DFT results

compound  space group  functional  remark  excess enthalpy over a mechanical mixture of Fd-3m BaY2O4 and Fd-3m SrY2O4 [meV atom⁻¹]
cubic BaSrY4O8  F-43m  WC  doubtful: it includes the strain energy of another functional's geometry  2.728